First-principles data

[DFT-PBEsol] Hf2NbC3 (space group I4/mmm), neutral Hf vacancy, 30-atom cell: average DOS within approximately ±0.4 eV of the Fermi level = 0.264 states/eV per atom
[DFT-r2SCAN] clinopyroxene Ge2InNaO6, neutral O vacancy defect (VO) (2-fold site), 40-atom supercell, elemental reference states: defect formation energy = 3.83 eV
[PBEsol+DMFT] Co4PtAl5 (space group P4/mmm), (110) surface, 4.0 Å film: largest lasting magnetic moment of any d shell in the paramagnetic regime = 0.740 Bohr magnetons, largest equal-time local magnetic moment of any d shell = 1.465 Bohr magnetons, m*/m_band = 2.285
[DFT-r2SCAN] RuNiGe4 (space group Fmmm), neutral Ru vacancy, 24-atom cell: average DOS within approximately ±0.4 eV of the Fermi level = 0.393 states/eV per atom
[DFT-PBEsol] Ca8N4P (001) (space group #216), 10.5 Å slab: work function Φ = 2.13 eV
[r2SCAN0] Ag2AsBa2Sb (space group #187) (remark: doubtful): calculated largest energy gap near the Fermi level = 1.240 eV
[DFT-r2SCAN] Ag3SnSr2Zn4 (space group #115), neutral Sr vacancy defect (VSr), simulation box of 30 atoms: average DOS within approximately ±0.4 eV of the Fermi level = 0.394 states/eV per atom
[DFT-r2SCAN] CuPdV3 (110) (space group #107), 6.4 Å slab: surface energy γ = 2.32 J/m2
[r2SCAN+D4] Mg2ZnO3 (space group Ama2): calculated largest energy gap near the Fermi level = 2.439 eV, calculated E_LUMO − E_HOMO = 2.439 eV
[SevenNet-0 (machine-learned potential)] HfZrTi2O8 (space group P2): mixing enthalpy with respect to P2/c ZrTiO4 and P2/c HfTiO4 = 5.431 meV/atom
[DFT-PBEsol] Ni6SnZn (space group #187), Ag substitutional on Ni (AgNi) (site 2 of 2), 1 out of 18: average DOS within approximately ±0.4 eV of the Fermi level = 1.152 states/eV per atom, largest single-site spin moment (m_max) = 0.120 Bohr magnetons
[DFT-r2SCAN] CuPd2Zr (001) (space group #59), 9.7 Å slab: work function Φ = 3.81 eV